## amorphous HfO2 on amorphous In2O3, O vacancy with 2 N in place of 2 O beside it (charge +2; 0.6 Å into the amorphous In2O3 from the interface; nearest its centre are Hf at 1.5 Å, N at 1.9 Å and N at 1.9 Å) in a stack
PBEsol on HSE06 geometries results
remark: atoms' shifts narrowly missed their lab check; one small model of the interface; includes a wider rearrangement of the stack
change in initial-state O 1s binding energy caused by the defect at one atom 3.5 Å from its centre: 0.27 eV
initial-state O 1s core-electron binding energy shift (ΔCEBE) induced by the defect on one atom lying 3.7 Å from its centre, the lower in value of 2 classes at that radius: 0.00 eV
defect-induced chemical shift of the oxygen 1s binding energy (initial state, one atom, higher-valued of 2 environments at 3.7 Å from the defect centre): 0.61 eV
change in initial-state In 3d binding energy caused by the defect at one atom 3.9 Å from its centre: -0.13 eV
change in initial-state O 1s binding energy caused by the defect at one atom 4.1 Å from its centre: 0.23 eV
change in initial-state Hf 4f binding energy caused by the defect at one atom 4.1 Å from its centre: 0.21 eV

## amorphous SiO2 with an orthorhombic Hf0.5Zr0.5O2(100) overlayer, O vacancy (charge +2; 5.8 Å into the amorphous SiO2 from the interface; nearest its centre are O at 1.8 Å, Si at 1.9 Å and Si at 2.0 Å) in a stack
PBEsol on HSE06 geometries results
remark: atoms' shifts narrowly missed their lab check; one small model of the interface; the alloy is an ordered stand-in
change in initial-state O 1s binding energy caused by the defect at one atom 3.9 Å from its centre: 1.42 eV
initial-state Si 2p core-electron binding energy shift (ΔCEBE) induced by the defect on one atom lying 4.0 Å from its centre, the lower in value of 2 classes at that radius: 1.22 eV
defect-induced chemical shift of the silicon 2p binding energy (initial state, one atom, higher-valued of 2 environments at 4.0 Å from the defect centre): 1.63 eV
initial-state O 1s core-electron binding energy shift (ΔCEBE) induced by the defect on one atom lying 4.1 Å from its centre, the lower in value of 2 classes at that radius: 0.87 eV
defect-induced chemical shift of the oxygen 1s binding energy (initial state, one atom, higher-valued of 2 environments at 4.1 Å from the defect centre): 1.20 eV

## Mo(110)/m-HfO2(010)/Mo(110) stack with 5.6 extra O atoms per nm², N on O's site (4.5 Å into the monoclinic HfO2(010) from the electrode's outer plane; nearest its centre are N at 0.0 Å, Hf at 2.0 Å and Hf at 2.0 Å) in a stack
PBEsol on r²SCAN geometries results
remark: atoms' shifts narrowly missed their lab check; one small model of the interface
change in initial-state O 1s binding energy caused by the defect at one atom 3.5 Å from its centre: -0.08 eV
change in initial-state Hf 4f binding energy caused by the defect at one atom 3.5 Å from its centre: -0.05 eV
change in initial-state Hf 4f binding energy caused by the defect at one atom 3.6 Å from its centre: -0.05 eV